{"compound": "Zr2TiZn", "space_group": "P42/mmc", "system": "on the lattice of Zr2TiAu", "method": "r2SCAN", "DOS within ~0.2 eV of EF [states/eV per atom]": 0.980}
{"compound": "Y₂Pt₂Ni intermetallic", "space_group": "Immm, no. 71", "method": "r2SCAN+rVV10", "remark": "doubtful: the average over energy may be far from the value at the Fermi level itself, and can even change the other way", "DOS within ~0.2 eV of EF [states/eV per atom]": 0.871}
{"compound": "manganese tin sulfide MnSnS₄", "space_group": "P2/m, no. 10", "system": "under +1.5% shear between [010] and [001]", "method": "r2SCAN+rVV10", "DOS within ~0.2 eV of EF [states/eV per atom]": 0.045, "spin polarization around the Fermi energy [%]": 34.18, "largest local magnetic moment (spin contribution) [μB]": 3.203, "energy difference ΔE with respect to the unstrained lattice [meV/atom]": 0.760, "shear stress component [GPa]": 0.785}
{"compound": "Ni2PdSn", "space_group": "Cmcm", "method": "r2SCAN", "DOS within ~0.2 eV of EF [states/eV per atom]": 0.495}
{"compound": "WNbRuCu", "space_group": "P2/m", "method": "BEEF-vdW", "DOS within ~0.2 eV of EF [states/eV per atom]": 0.731, "average vF [10⁵ m/s]": 4.380}
{"compound": "Sr2NiCuSb2", "space_group": "P-6m2", "system": "+2.4% biaxial strain in the (0001) plane, other dimensions held", "method": "HISS+SOC", "DOS within ~0.2 eV of EF [states/eV per atom]": 0.228, "energy difference ΔE with respect to the unstrained lattice [meV/atom]": 14.88, "mean in-plane stress (negative in compression) [GPa]": 3.635}
{"compound": "CaPtSn", "space_group": "P4/nmm", "method": "PBEsol", "DOS within ~0.2 eV of EF [states/eV per atom]": 0.586}
{"compound": "vanadium platinum germanide VPtGe", "space_group": "P2₁/m, no. 11", "method": "rVV10", "DOS within ~0.2 eV of EF [states/eV per atom]": 0.544}
{"compound": "calcium gold silicide CaAuSi", "space_group": "P6̄m2, no. 187", "method": "r2SCAN", "DOS within ~0.2 eV of EF [states/eV per atom]": 0.401, "average vF [10⁵ m/s]": 7.048, "direction-averaged Drude plasma frequency [eV]": 5.410, "ab-plane unscreened plasma frequency [eV]": 5.241, "c-axis Drude plasma frequency [eV]": 5.732, "⟨ρλ⟩ (orientational average) [10⁻¹⁶ Ω m²]": 14.19}
{"compound": "MgZrPdAl intermetallic", "space_group": "F4̄3m, no. 216", "method": "rev-vdW-DF2", "DOS within ~0.2 eV of EF [states/eV per atom]": 0.452, "average vF [10⁵ m/s]": 4.944}
{"compound": "GeSi₂C₂Sn", "space_group": "P3m1, no. 156", "method": "MVS", "DOS within ~0.2 eV of EF [states/eV per atom]": 0.111}
{"compound": "MgPd₂Zn₃ intermetallic", "space_group": "P6/mmm, no. 191", "method": "r2SCAN", "DOS within ~0.2 eV of EF [states/eV per atom]": 0.304}
{"compound": "VFeIrPt intermetallic", "space_group": "Pmmm, no. 47", "method": "PBEsol", "remark": "doubtful", "DOS within ~0.2 eV of EF [states/eV per atom]": 0.711, "average vF [10⁵ m/s]": 3.137, "spin polarization around the Fermi energy [%]": -35.14, "G_VRH [GPa]": 158.6, "polycrystalline Young's modulus (Hill) [GPa]": 392.7, "largest local magnetic moment (spin contribution) [μB]": 2.326}
{"compound": "manganese gold nitride Mn₃AuN", "space_group": "Pm3̄m, no. 221", "method": "HSE06", "remark": "not the ground state", "DOS within ~0.2 eV of EF [states/eV per atom]": 0.152, "spin polarization around the Fermi energy [%]": -19.91, "largest local magnetic moment (spin contribution) [μB]": 3.719}
{"compound": "Sc₃Ru₂Au intermetallic", "space_group": "Cmmm, no. 65", "method": "HSE06", "DOS within ~0.2 eV of EF [states/eV per atom]": 0.221}
{"compound": "PtSnTe3S", "space_group": "P3m1", "system": "-1% uniaxial strain along [11-20]", "method": "SCAN+rVV10", "DOS within ~0.2 eV of EF [states/eV per atom]": 0.415, "energy difference ΔE with respect to the unstrained lattice [meV/atom]": 0.355, "uniaxial stress σ (positive in tension) [GPa]": -0.669}
{"compound": "Au₂PdZn intermetallic", "space_group": "P4/mmm, no. 123", "method": "HSE06", "DOS within ~0.2 eV of EF [states/eV per atom]": 0.251, "G_VRH [GPa]": 25.59, "polycrystalline Young's modulus (Hill) [GPa]": 72.44, "elastic stiffness constant C11 [GPa]": 151.6, "elastic stiffness constant C12 [GPa]": 132.2, "elastic stiffness constant C13 [GPa]": 142.2}
{"compound": "Au₂TiAl intermetallic", "space_group": "P4/mmm, no. 123", "method": "HISS", "DOS within ~0.2 eV of EF [states/eV per atom]": 0.318, "spin polarization around the Fermi energy [%]": 9.82, "largest local magnetic moment (spin contribution) [μB]": 1.081}
{"compound": "V₆PtMg intermetallic", "space_group": "Pm3̄, no. 200", "method": "MS-PBEl", "remark": "doubtful: the average over energy may be far from the value at the Fermi level itself, and can even change the other way", "DOS within ~0.2 eV of EF [states/eV per atom]": 1.129}
{"compound": "niobium palladium silicide Nb₂PdSi₂", "space_group": "Immm, no. 71", "system": "+1.5% [100] uniaxial strain, lateral dimensions fixed", "method": "HSE12s", "DOS within ~0.2 eV of EF [states/eV per atom]": 0.222, "energy difference ΔE with respect to the unstrained lattice [meV/atom]": 3.556, "uniaxial stress σ (positive in tension) [GPa]": 4.981}
{"compound": "Pd₃FeCu₂ intermetallic", "space_group": "P4/mmm, no. 123", "method": "BLYP", "DOS within ~0.2 eV of EF [states/eV per atom]": 0.531, "spin polarization around the Fermi energy [%]": -58.22, "largest local magnetic moment (spin contribution) [μB]": 3.234}
{"compound": "YScSi2", "space_group": "Amm2", "system": "on the lattice of YScGe2", "method": "r2SCAN+SOC", "DOS within ~0.2 eV of EF [states/eV per atom]": 0.536, "average vF [10⁵ m/s]": 4.259}
{"compound": "zinc silicide Zn₂Si", "space_group": "Fm3̄m, no. 225", "method": "revTPSS", "DOS within ~0.2 eV of EF [states/eV per atom]": 0.215, "average vF [10⁵ m/s]": 9.852}
{"compound": "Nb₂TiCN₂", "space_group": "Amm2, no. 38", "method": "PBEsol", "DOS within ~0.2 eV of EF [states/eV per atom]": 0.682, "G_VRH [GPa]": 168.6, "polycrystalline Young's modulus (Hill) [GPa]": 424.4, "direction-averaged Drude plasma frequency [eV]": 4.009, "⟨ρλ⟩ (orientational average) [10⁻¹⁶ Ω m²]": 10.24, "isotropic Poisson ratio (VRH)": 0.259}
{"compound": "InRu₂Al₃ intermetallic", "space_group": "P4/mmm, no. 123", "method": "HSE06", "DOS within ~0.2 eV of EF [states/eV per atom]": 0.177, "G_VRH [GPa]": 75.96, "polycrystalline Young's modulus (Hill) [GPa]": 191.9, "elastic stiffness constant C11 [GPa]": 303.1, "elastic stiffness constant C12 [GPa]": 102.5, "elastic stiffness constant C13 [GPa]": 96.74}
{"compound": "MnAsS₄", "space_group": "C2/m, no. 12", "method": "rVV10", "DOS within ~0.2 eV of EF [states/eV per atom]": 0.173, "spin polarization around the Fermi energy [%]": 0.35, "G_VRH [GPa]": 24.44, "polycrystalline Young's modulus (Hill) [GPa]": 61.50, "largest local magnetic moment (spin contribution) [μB]": 2.454, "isotropic Poisson ratio (VRH)": 0.258}
{"compound": "ZrRuZnIn intermetallic", "space_group": "F4̄3m, no. 216", "method": "PBEsol", "DOS within ~0.2 eV of EF [states/eV per atom]": 0.831, "average vF [10⁵ m/s]": 3.156, "G_VRH [GPa]": 31.15, "polycrystalline Young's modulus (Hill) [GPa]": 87.36, "elastic stiffness constant C11 [GPa]": 163.4, "elastic stiffness constant C12 [GPa]": 141.5}
{"compound": "SrCaAuAl intermetallic", "space_group": "Amm2, no. 38", "system": "in the SrCaAuZn lattice", "method": "LDA", "DOS within ~0.2 eV of EF [states/eV per atom]": 0.823, "average vF [10⁵ m/s]": 3.876}
{"compound": "Nb3VC2Si2", "space_group": "Pm", "method": "PBEsol", "DOS within ~0.2 eV of EF [states/eV per atom]": 0.503, "G_VRH [GPa]": 96.81, "polycrystalline Young's modulus (Hill) [GPa]": 249.4, "isotropic Poisson ratio (VRH)": 0.288, "vL (polycrystal) [km/s]": 7.081, "S-wave velocity of the polycrystalline material [km/s]": 3.864}
{"compound": "strontium calcium bromide SrCaBr₂", "space_group": "R3̄m, no. 166", "system": "+3% [11̄00] uniaxial strain, lateral dimensions fixed", "method": "PBEsol", "DOS within ~0.2 eV of EF [states/eV per atom]": 0.614, "average vF [10⁵ m/s]": 3.336, "energy difference ΔE with respect to the unstrained lattice [meV/atom]": 2.194, "uniaxial stress σ (positive in tension) [GPa]": 0.585}
{"compound": "Pd₃CuZn₂ intermetallic", "space_group": "P4/mmm, no. 123", "method": "PBEsol", "DOS within ~0.2 eV of EF [states/eV per atom]": 0.280, "direction-averaged Drude plasma frequency [eV]": 5.932, "ab-plane unscreened plasma frequency [eV]": 6.109, "c-axis Drude plasma frequency [eV]": 5.561, "⟨ρλ⟩ (orientational average) [10⁻¹⁶ Ω m²]": 11.61, "ρ0λ within the basal plane [10⁻¹⁶ Ω m²]": 10.38}
{"compound": "Y₂ZnAl intermetallic", "space_group": "P4/mmm, no. 123", "method": "PBEsol", "DOS within ~0.2 eV of EF [states/eV per atom]": 0.604, "average vF [10⁵ m/s]": 3.355, "G_VRH [GPa]": 41.14, "polycrystalline Young's modulus (Hill) [GPa]": 102.7, "elastic stiffness constant C11 [GPa]": 97.43, "elastic stiffness constant C12 [GPa]": 49.22}